Q: What does r2SCAN give for Cu1 Te2 V1 (P21/m, #11)?
A: The modulus of rigidity is 34.4 GPa, the Young's modulus E is 85.8 GPa, the Poisson's coefficient ν is 0.24, the D_calc is 6.66 g cm⁻³, the B is 55.1 GPa and the elastic anisotropy (universal index) is 0.13.